Computed values

Hf9TaNb2O3 (space group P-3m1)
functional: SevenNet-l3i5 (machine-learned potential)
bulk modulus K: 140 GPa

La2ScZn (space group P4mm)
functional: SevenNet-l3i5 (machine-learned potential)
bulk modulus K: 37 GPa

Fe5PtPd3Ni (space group P4mm)
functional: PET-OMat-S (machine-learned potential)
bulk modulus K: 116 GPa

Sc4SbTeSe2 (space group P2/m)
functional: DFT (r2SCAN)
bulk modulus K: 76 GPa